Simulation summary

1. SrN (C2/m), carbon incorporated on the nitrogen sublattice (C_{N}) (6-fold site), 1 in 16: GGA-PBEsol substitution energy 3.73 eV